Calculated properties

Compound	Symmetry	System	Method	Result
orthorhombic Rb$_2$SiAs$_2$	Ibam, no. 72	-	DFT (r2SCAN)	electronic permittivity by r2SCAN 5.44
Ti4Al2ON	P-3m1	-	DFT (r2SCAN)	resistivity at 300 K of a square wire 8 nm wide in r2SCAN, with any correction for spin-orbit coupling 50.0 μΩ cm; Drude lifetime of the electrons at 300 K in r2SCAN, with any correction for spin-orbit coupling 11.4 fs; phonon-limited resistivity at 77 K by Ziman's formula in r2SCAN, with any correction for spin-orbit coupling 3.05 μΩ cm; plasma energy in r2SCAN, with any correction for spin-orbit coupling 3.04 eV; rise of the phonon-limited resistivity with temperature at 300 K in r2SCAN, with any correction for spin-orbit coupling 0.436 % per K; ratio of the highest to the lowest resistivity by direction in r2SCAN, with any correction for spin-orbit coupling 2.47
trigonal V$_2$C	P$\bar{3}$1m, no. 162	-	DFT (r2SCAN)	bulk modulus 263 GPa
M'-type YTaO$_4$	-	-	Boltzmann equation in the hybrid HSE06	share of the lattice thermal conductivity that is tunnelling between modes at 300 K by the Boltzmann equation in HSE06 6.00 %; ratio of the best direction's lattice thermal conductivity to the worst's at 300 K by the Boltzmann equation in HSE06 1.82; lattice thermal conductivity in its worst direction at 300 K by the Boltzmann equation in HSE06 3.88 W/(m K); mean width of the phonons, as a share of their frequency, at 300 K by the Boltzmann equation in HSE06 2.00 %; mean lattice thermal conductivity in HSE06 at 300 K 5.73 W/(m K)
rhombohedral Zr$_2$Al$_4$C$_5$	R$\bar{3}$m, no. 166	-	G0W0@r2SCAN	lifetime of electrons at 2 eV by G0W0 7.8 fs; inelastic mean free path of electrons at 2 eV by G0W0 4.4 nm; inelastic mean free path of electrons at 5 eV by G0W0 1.1 nm; lifetime of holes at 2 eV by G0W0 3.3 fs; inelastic mean free path of holes at 2 eV by G0W0 1.4 nm
rhombohedral Sc$_3$Ti$_5$N$_8$	R$\bar{3}$m, no. 166	-	DFT (r2SCAN)	phonon-limited resistivity at 300 K 23.2 μΩ cm
Ti2CF	R-3m	-	DFT (r2SCAN)	formation energy -1.59 eV per atom
tetragonal W$_3$B$_2$	I4$_1$/amd, no. 141	-	DFT (r2SCAN)	width of the hyperbolic range of photon energy 0.00 eV; chroma C* 7; lightness L* 81.5; redness a* -1; yellowness b* 7; least plasma energy over polarisations 5.03 eV
MgSc2S4	Fd-3m	-	DFT (r2SCAN)	lattice thermal conductivity along a at 300 K by the Boltzmann equation in r2SCAN 10.37 W/(m K); lattice thermal conductivity along b at 300 K by the Boltzmann equation in r2SCAN 10.37 W/(m K); lattice thermal conductivity along c at 300 K by the Boltzmann equation in r2SCAN 10.37 W/(m K); free path beyond which half of the heat is carried at 300 K by the Boltzmann equation in r2SCAN 126.5 nm; mean lattice thermal conductivity with one isotope of each element at 300 K by the Boltzmann equation in r2SCAN 10.43 W/(m K); share of the heat-carrying phonons' scattering that is by four-phonon collisions at 300 K by the Boltzmann equation in r2SCAN 5.8 %
orthorhombic Ru$_2$Ir	Cmcm, no. 63	-	Meep, on r2SCAN	wire-grid extinction ratio at 365 nm 40.0 dB; wire-grid transmittance at 365 nm 73 %
rhombohedral Ti$_3$WC$_4$	R$\bar{3}$m, no. 166	(01$\bar{1}$8) surface	DFT (r2SCAN)	work function 3.96 eV
orthorhombic La$_3$Sb$_2$O	Pnma, no. 62	(1 0 0) surface	r2SCAN+rVV10	surface energy 0.95 J/m²